Computed values

transition-state theory on rev-vdW-DF2//r2SCAN+rVV10 predicts that H2 adsorbed on a full inhibitor layer of 1-hexyne (bound by BuCCH → C6H9* + ½ H2; 5.6 per nm²) on bare TiN(100) surface (1.78 nm² cell) (remark: r2SCAN+rVV10 missed its lab check on layers' densities and losses; may be too slow, as its settled product isn't used) has an activation energy for molecular desorption from the Arrhenius equation at 250 °C of 0.18 eV, a log10 of the molecular desorption rate constant in s⁻¹ at 150 °C of 12.6 and a log10 of the molecular desorption rate constant in s⁻¹ at 250 °C of 13.0.
transition-state theory on r2SCAN+rVV10 predicts that HfCl4 adsorbed on a full inhibitor layer of aniline (bound by aniline → C6H6N* + ½ H2; 2.7 per nm²), less one molecule per cell, on clean W(110) (1.48 nm² cell) (remark: not checked against measurements; with estimated vibrations) has an activation energy for molecular desorption from the Arrhenius equation at 250 °C of 2.62 eV, a lg(A/s⁻¹) for desorption of the undissociated molecule, T = 250 °C of 18.3, a log10 of the molecular desorption rate constant in s⁻¹ at 150 °C of -12.9, a log10 of the molecular desorption rate constant in s⁻¹ at 250 °C of -6.9 and a log10 of the molecular desorption rate constant in s⁻¹ at 350 °C of -2.9.
transition-state theory on r2SCAN+rVV10 predicts that tricarbonyl(trimethylenemethane)ruthenium adsorbed on a full inhibitor layer of butyl(dimethylamino)dimethylsilane (bound by SiMe2(nBu)(NMe2) → SiC8H20N* + ½ H2; 1.9 per nm²), less one molecule per cell, on clean Ru(0001) (1.57 nm² cell) (remark: not checked against measurements; with estimated vibrations) has an activation energy for molecular desorption from the Arrhenius equation at 250 °C of 3.99 eV, a lg(A/s⁻¹) for desorption of the undissociated molecule, T = 250 °C of 18.2, a log10 of the molecular desorption rate constant in s⁻¹ at 150 °C of -29.3, a log10 of the molecular desorption rate constant in s⁻¹ at 250 °C of -20.2 and a log10 of the molecular desorption rate constant in s⁻¹ at 350 °C of -14.1.
transition-state theory on ωB97M-V//r2SCAN+rVV10 gives trimethylindium adsorbed on a full inhibitor layer of (dimethylamino)trimethylsilane (bound by SiMe3(NMe2) + H* → SiC3H9* + C2H7N; 2.5 per nm²), less one molecule per cell, on amorphous HfO2 with 6.7 OH per nm² (1.19 nm² cell) (remark: not checked against measurements; one patch of a glass that a learned potential made; with estimated vibrations) an activation energy for molecular desorption from the Arrhenius equation at 250 °C of 1.30 eV, a log10 of the molecular desorption rate constant in s⁻¹ at 150 °C of 4.4, a log10 of the molecular desorption rate constant in s⁻¹ at 250 °C of 7.4 and a log10 of the molecular desorption rate constant in s⁻¹ at 350 °C of 9.4.